According to r2SCAN meta-GGA, an As vacancy with added F near the Al2O3/As-terminated GaAs(001) interface (depth 0.7 Å in the GaAs, upper As-terminated (001) face against Al2O3, interface 1) (remark: one site in one model; includes a wider rearrangement of the stack; the defect moves or rebonds away from this site; its depth differs with its charge; not checked against measurements) has a binding energy (positive if bound) relative to interstitial F 8.9 Å into the GaAs (Fermi level at mid-gap of GaAs) of 3.29 eV and a binding energy (positive if bound) relative to interstitial F 8.9 Å into the GaAs (Fermi level at the CBM of GaAs) of 2.44 eV.